{"formula": "CdCl2", "sg": "R-3m", "xc": "r²SCAN+rVV10, averaged at 300 K", "average effective mass of holes [m_e]": 1.696}
{"formula": "Ge3Te2Br2", "sg": "R-3m", "xc": "r²SCAN+rVV10, averaged at 300 K", "average effective mass of holes [m_e]": 0.36}
{"formula": "InTeI", "sg": "Pnnm, No. 58", "xc": "a calculation of effective masses (r²SCAN on HSE06+D3's structure, without spin-orbit coupling)", "average effective mass of holes [m_e]": 1.08, "m*_DOS,e [m_e]": 0.23, "smallest principal value of the conduction-band effective mass tensor [m_e]": 0.19, "effective electron mass mn* in the direction of largest mass [m_e]": 0.34, "splitting between the lowest and next conduction bands at the conduction band minimum [eV]": 0.66, "valence-band DOS effective mass [m_e]": 1.78}
{"formula": "Na2GeTeO6", "sg": "R3", "xc": "a calculation of effective masses (r²SCAN on HSE06's structure, without spin-orbit coupling)", "average effective mass of holes [m_e]": 17.09, "m*_DOS,e [m_e]": 0.46, "smallest principal value of the conduction-band effective mass tensor [m_e]": 0.40, "effective electron mass mn* in the direction of largest mass [m_e]": 0.66, "splitting between the lowest and next conduction bands at the conduction band minimum [eV]": 3.32, "valence-band DOS effective mass [m_e]": 28.29}
{"formula": "Zn4AlPS4", "sg": "I-4, No. 82", "xc": "r²SCAN, averaged at 300 K", "average effective mass of holes [m_e]": 1.09}
{"formula": "sodium calcium silver antimonide NaCa2AgSb2", "sg": "Pmn21, No. 31", "xc": "a calculation of effective masses (r²SCAN on HSE06's structure, without spin-orbit coupling)", "average effective mass of holes [m_e]": 0.32, "m*_DOS,e [m_e]": 0.56, "smallest principal value of the conduction-band effective mass tensor [m_e]": 0.21, "effective electron mass mn* in the direction of largest mass [m_e]": 0.90, "splitting between the lowest and next conduction bands at the conduction band minimum [eV]": 0.83, "valence-band DOS effective mass [m_e]": 0.42}
{"formula": "barium gallium telluride BaGa2Te4", "sg": "I-4, No. 82", "xc": "r²SCAN+rVV10, averaged at 300 K", "average effective mass of holes [m_e]": 1.30}
{"formula": "BaAg2GeS4", "sg": "I-42m, No. 121", "xc": "r²SCAN+rVV10, averaged at 300 K", "average effective mass of holes [m_e]": 0.56}
{"formula": "LuMg4O4N", "sg": "I4/mmm, No. 139", "xc": "a calculation of effective masses (r²SCAN on HSE06's structure, without spin-orbit coupling)", "average effective mass of holes [m_e]": 0.29, "m*_DOS,e [m_e]": 0.65, "smallest principal value of the conduction-band effective mass tensor [m_e]": 0.14, "splitting between the lowest and next conduction bands at the conduction band minimum [eV]": 1.77, "valence-band DOS effective mass [m_e]": 1.42, "hole effective mass in the lightest direction [m_e]": 0.19}
{"formula": "K2NiF4-type Ca2GeO4", "xc": "r²SCAN, averaged at 300 K", "average effective mass of holes [m_e]": 1.42}
{"formula": "CaCN2", "sg": "R-3m, No. 166", "xc": "r²SCAN, averaged at 300 K", "average effective mass of holes [m_e]": 1.066}
{"formula": "CaSi2H4I2", "sg": "Fmm2, No. 42", "xc": "r²SCAN, averaged at 300 K", "average effective mass of holes [m_e]": 0.53}
{"formula": "InAsO4", "sg": "I-4, No. 82", "xc": "a calculation of effective masses (r²SCAN on HSE06's structure, without spin-orbit coupling)", "average effective mass of holes [m_e]": 10.22, "m*_DOS,e [m_e]": 0.52, "smallest principal value of the conduction-band effective mass tensor [m_e]": 0.50, "effective electron mass mn* in the direction of largest mass [m_e]": 0.55, "splitting between the lowest and next conduction bands at the conduction band minimum [eV]": 5.00, "valence-band DOS effective mass [m_e]": 21.20}
{"formula": "barium magnesium antimonide BaMg2Sb2", "sg": "P-3m1, No. 164", "xc": "r²SCAN+rVV10, averaged at 300 K", "average effective mass of holes [m_e]": 0.48}
{"formula": "CaGeN2", "sg": "I-42d, No. 122", "xc": "r²SCAN, averaged at 300 K", "average effective mass of holes [m_e]": 0.98}
{"formula": "copper titanium telluride Cu4TiTe4", "sg": "P-43m, No. 215", "xc": "r²SCAN+rVV10, averaged at 300 K", "average effective mass of holes [m_e]": 0.81}
{"formula": "manganese sulfide MnS", "sg": "P63/mmc, No. 194", "xc": "r²SCAN+rVV10, averaged at 300 K", "average effective mass of holes [m_e]": 0.44}
{"formula": "Zn3Se2Br2", "sg": "P-4m2, No. 115", "xc": "r²SCAN+rVV10, averaged at 300 K", "average effective mass of holes [m_e]": 0.97}
{"formula": "TlOCl", "sg": "Pmmn, No. 59", "xc": "r²SCAN+rVV10, averaged at 300 K", "average effective mass of holes [m_e]": 2.12}
{"formula": "Ba4Sb2O", "sg": "Cmcm, No. 63", "xc": "r²SCAN, averaged at 300 K", "average effective mass of holes [m_e]": 0.40}
{"formula": "strontium zinc nitride Sr2ZnN2", "sg": "I4/mmm, No. 139", "xc": "r²SCAN+rVV10, averaged at 300 K", "average effective mass of holes [m_e]": 1.09}
{"formula": "silver selenide Ag2Se", "sg": "Cmcm, No. 63", "experimental value": "Ag2Se (P212121): hole mass = 0.54 m_e, electron mass = 0.32 m_e", "xc": "a calculation of effective masses (r²SCAN on HSE06's structure, without spin-orbit coupling)", "average effective mass of holes [m_e]": 0.50, "m*_DOS,e [m_e]": 0.51, "smallest principal value of the conduction-band effective mass tensor [m_e]": 0.23, "effective electron mass mn* in the direction of largest mass [m_e]": 0.56, "splitting between the lowest and next conduction bands at the conduction band minimum [eV]": 0.64, "valence-band DOS effective mass [m_e]": 0.72}
{"formula": "1T-ZrS2", "xc": "r²SCAN+D4, averaged at 300 K", "average effective mass of holes [m_e]": 0.87}
{"formula": "cubic Na3PS4", "xc": "r²SCAN+rVV10, averaged at 300 K", "average effective mass of holes [m_e]": 1.29}